Calculated properties

According to r2SCAN+rVV10//rev-vdW-DF2, AlH(CH3)2 on NiAl(110), Al/Ni-terminated, precovered with EtCp at 3.0 nm⁻² (A = 1.64 nm²) (remark: the same calculation in rev-vdW-DF2 missed its lab check on clean surfaces) has an adsorption energy (negative if bound) of -1.57 eV.
At the HSE06 on r2SCAN geometries level, the 84 O atoms in amorphous In-Zn oxide (In:Zn = 1:2) (defect-free, quenched sample 6) (remark: such values missed their lab check; a learned potential made the glass) shows a mean size of the quadrupole coupling C_Q of ¹⁷O (over all) of 2.80 MHz, a mean size of the quadrupole coupling C_Q of ¹⁷O (over the 10 bonded to 3 metals) of 4.37 MHz and a mean size of the quadrupole coupling C_Q of ¹⁷O (over the 73 bonded to 4 metals) of 2.60 MHz.
At the r2SCAN molecular dynamics level, the recoil ejection of HfF from the surface of m-HfO2(-111) (bare, then O exchanged for 2 F, 0.8/nm²) (outward-normal kick to the whole HfF group incl. shared ligands, 6 Hf-O and 2 F-Hf bonds to the surface, Hf 1.59 Å below the highest atom, 1.31 nm² cell, 0 K, one trajectory, 22.75 eV recoil) (remark: may be off, as the trajectory didn't conserve energy well) shows a gain in potential energy (at 101.75 fs) of 13.02 eV, a gain in potential energy (at 127.65 fs) of 14.20 eV, a gain in potential energy (at 153.57 fs) of 15.48 eV, a gain in potential energy (at 183.97 fs) of 16.21 eV, a gain in potential energy (at 218.18 fs) of 16.68 eV and a gain in potential energy (at 256.99 fs) of 16.30 eV.
According to binary-encounter-Bethe (BEB) theory on G0W0 levels//ωB97X-D3(BJ), gaseous Hf(NMe2)2 (name: bis(dimethylamido)hafnium) (remark: not checked against measurements) has a peak total electron-impact ionization cross section of 24.0 Å² and an electron energy at the peak of the ionization cross section of 66 eV.
According to r²SCAN, P42/nmc-phase HfO2 whose cation sites are 12.5% Gd and whose O sites are 3.12% vacant, the vacancies compensating the dopant (0% biaxial strain relative to the polar phase's (001) plane, lowest-energy orientation for this phase, one Hf28Gd4O62 SQS cell) (remark: the same calculation in r2SCAN+rVV10 missed its lab check; the tetragonal cell is distorted, and is tetragonal only on average) has an energy relative to the polar Pca21 film of 4.0 meV per formula unit.
At the rev-vdW-DF2 level, CCHCHCHC_ad on the CoAl(110) facet terminated by both Al and Co in the presence of 13.2 preadsorbed aluminum atoms per nm² (A = 0.91 nm²) shows a net Bader charge on the adsorbate of -3.63 e, a work function change on adsorption of -0.31 eV and a highest harmonic wavenumber of the adsorbate of 3069 cm-1.
At the HSE06 + one-dimensional multiphonon theory level, a defect pair of a Mg-on-Si substitution and a Ti-on-Si substitution (Mg_{Si}–Ti_{Si}) in beta-Si3N4 (spin-polarized, total moment 0 μB at charge state 0 and 1 μB at charge state -1, not the lowest-energy structure but a metastable one at charge state -1) (remark: one vibration describes it poorly; other routes probably dominate; such values missed their lab check badly, and real capture can be far faster) shows a direct multiphonon capture cross-section at 300 K (hole capture at charge -1) of 4.4e-16 cm², a direct multiphonon capture cross-section at 150 K (hole capture at charge -1) of 2.3e-17 cm², a direct multiphonon capture cross-section at 450 K (hole capture at charge -1) of 1.6e-15 cm², a direct multiphonon capture coefficient at 300 K (hole capture at charge -1) of 5e-09 cm³/s and an activation energy of the capture cross-section near 300 K (hole capture at charge -1) of 0.10 eV.
At the PBEsol ΔSCF on r2SCAN+rVV10 geometries level, a C atom (in a molecule with no bond to the surface; bonded to N and 3 C; one of 2 alike) of intact adsorbed Mo(NtBu)2(NMe2)2 on α-cristobalite SiO2(101) with 4.9 single silanols per nm² (coverage 0.61 per nm²) (remark: not checked against measurements) shows a core-level C 1s binding-energy shift (relative to C bonded to N and 3 C in gaseous Mo(NtBu)2(NMe2)2) of 0.51 eV.